First-principles data

* polar orthorhombic (Pca21) Hf0.5Zr0.5O2 with Sc on 12.5% of the cation sites and Ta on 12.5% of the cation sites, stress-free, one quasi-random Hf12Zr12Sc4Ta4O64 cell: DFT-HSE06 (remark: not checked against measurements) Hill bulk modulus 198 GPa, Hill shear modulus 110 GPa